ordered Hf0.5Ti0.5O2 [I-4m2, no. 119]
functional: MACE-MPA-0+D3(BJ) (machine-learned potential)
remark: doubtful: the cell and its end members may not have kept one structure
energy of mixing from TiO2 and HfO2 in the I41/amd structure: 15.08 meV/atom